Crystal	Functional	Remark	Result
amorphous Al0.77Y0.23O1.5	r2SCAN	a learned potential made the glass	ε_s 10.016
amorphous Si38Hf34Al28 oxide	r²SCAN with HSE06's shift	a learned potential made the glass	theoretical Tauc-plot optical bandgap 6.065 eV; optical constant n at 633 nm 1.725
amorphous Si0.78Zr0.22OxNy (N/(N+O) = 0.51)	r²SCAN+rVV10	a learned potential made the glass	mass density 3.382 g/cc; elastic modulus (E) 145.524 GPa; average coordination number of the cations 4.354; average distance between bonded atoms 1.820 Å; formation energy -2.040 eV/atom
amorphous Hf0.73Ba0.27OxNy (N/(N+O) = 0.49)	r²SCAN+rVV10	a learned potential made the glass	harmonic c_V at 100 K 0.124 J/g·K; harmonic c_V at 150 K 0.170 J/g·K; harmonic c_V at 200 K 0.205 J/g·K; harmonic c_V at 250 K 0.231 J/g·K; harmonic c_V at 300 K 0.250 J/g·K; harmonic c_V at 400 K 0.274 J/g·K
amorphous In61Ge25Zr14 oxide	r²SCAN+rVV10	a learned potential made the glass; this method failed its lab check; its conductivities tend to be low	thermal conductivity (Allen-Feldman, 100 K) 0.428 W/mK; thermal conductivity (Allen-Feldman, 150 K) 0.562 W/mK; thermal conductivity (Allen-Feldman, 200 K) 0.653 W/mK; thermal conductivity (Allen-Feldman, 250 K) 0.715 W/mK; thermal conductivity (Allen-Feldman, 400 K) 0.811 W/mK; thermal conductivity (Allen-Feldman, 500 K) 0.840 W/mK
amorphous SnO2-SiO2-Ga2O3 (33.3 mol% SiO2 and 14.9 mol% Ga2O3, balance SnO2)	r²SCAN+rVV10	a learned potential made the glass; this method failed its lab check; its conductivities tend to be low	thermal conductivity (Allen-Feldman, 600 K) 0.738 W/mK
amorphous Ni63Al29Ta8	r2SCAN	a learned potential made the glass; some cells are partly ordered; this method failed its lab check	combined electronic and vibrational thermal conductivity at 600 K 11.5 W/mK
amorphous Y2O3/La2O3-doped HfO2 (10.2 mol% Y2O3 and 3.4 mol% La2O3)	r²SCAN+rVV10	a learned potential made the glass	harmonic c_V at 100 K 0.125 J/g·K; harmonic c_V at 150 K 0.185 J/g·K; harmonic c_V at 200 K 0.232 J/g·K; harmonic c_V at 250 K 0.266 J/g·K; harmonic c_V at 300 K 0.291 J/g·K; harmonic c_V at 400 K 0.322 J/g·K
amorphous Al65Si23La12 oxide	r2SCAN	a learned potential made the glass	formation energy -3.163 eV/atom
amorphous Te55As31Ge14	r²SCAN with HSE06's shift	a learned potential made the glass; this method failed a lab check: Tauc gap, between like materials	theoretical Tauc-plot optical bandgap 0.674 eV
amorphous Ta2O5-doped SiO2 (12.4 mol% Ta2O5)	r2SCAN	a learned potential made the glass	formation energy -2.911 eV/atom
amorphous Al2O3-SiO2-SrO (22.6 mol% SiO2 and 16.1 mol% SrO, balance Al2O3)	r²SCAN+rVV10	a learned potential made the glass	mass density 3.134 g/cc; elastic modulus (E) 117.966 GPa; average coordination number of the cations 4.667; average distance between bonded atoms 1.912 Å; formation energy -3.202 eV/atom
amorphous Te58Ge33As9	r²SCAN+rVV10	a learned potential made the glass; this method failed its lab check; its conductivities tend to be low	thermal conductivity (Allen-Feldman, 100 K) 0.135 W/mK; thermal conductivity (Allen-Feldman, 150 K) 0.140 W/mK; thermal conductivity (Allen-Feldman, 200 K) 0.142 W/mK; thermal conductivity (Allen-Feldman, 250 K) 0.143 W/mK; thermal conductivity (Allen-Feldman, 400 K) 0.144 W/mK; thermal conductivity (Allen-Feldman, 500 K) 0.145 W/mK
amorphous Te66As34	r²SCAN+rVV10	a learned potential made the glass; this method failed its lab check; its conductivities tend to be low	thermal conductivity (Allen-Feldman, 100 K) 0.124 W/mK; thermal conductivity (Allen-Feldman, 150 K) 0.128 W/mK; thermal conductivity (Allen-Feldman, 200 K) 0.130 W/mK; thermal conductivity (Allen-Feldman, 250 K) 0.131 W/mK; thermal conductivity (Allen-Feldman, 400 K) 0.132 W/mK; thermal conductivity (Allen-Feldman, 500 K) 0.132 W/mK
amorphous ZrO2/Ta2O5/La2O3-doped HfO2 (11.1 mol% ZrO2, 6.7 mol% Ta2O5 and 4.4 mol% La2O3)	r²SCAN+rVV10	a learned potential made the glass	mass density 8.67 g/cc
amorphous Al2O3-doped HfO2 (14.3 mol% Al2O3)	r²SCAN+rVV10	a learned potential made the glass	mass density 8.169 g/cc; elastic modulus (E) 148.566 GPa; average coordination number of the cations 5.933; average distance between bonded atoms 2.050 Å; formation energy -3.604 eV/atom